[r²SCAN] CrB-type YSi: root mean square Fermi velocity = 5.02 10⁵ m/s, ħω_p,a = 2.05 eV, b-axis plasma energy ħω_p = 2.83 eV, plasma frequency ωp along c = 5.57 eV